r²SCAN run on MgZr4C3 [R-3m] finished: λ_ep⟨(ħω)²⟩ in r²SCAN, including any correction for spin–orbit coupling = 359 meV², r2SCAN logarithmically averaged phonon energy ħω_log, with the spin-orbit coupling correction if any = 31.8 meV
r²SCAN run on Al7Cu16Tm6 [No. 225] finished: D_calc = 8.24 g cm⁻³, formation energy ΔE_cp relative to the most competing phases = -15 meV atom⁻¹, electronic density of states at the Fermi level N(E_F) = 0.45 per eV per atom